optB86b-vdW run on WZrC2 (space group P-6) finished: V/N = 12.2 Å³/atom